DFT results

Formula; Symmetry; Case; Method; Remark; Change in the rigid work of separation per Ru atom (from the pure crystal's) [eV]; Peak traction (in rigid separation) [GPa]; Relative change in the peak traction (from the pure crystal's) [%]
Rh; Fm-3m; cleavage through a sheet of Ru on Rh sites in the (111) plane, 4.0 Ru per nm² or 1 per 4 primitive cells of the plane, neutral cell, cut between atomic planes 2.19 Å apart; r²SCAN; "not checked against measurements; may be of another magnetic state; r2SCAN probably overstates the clean faces' magnetism"; 0.31; 36.0; 4.3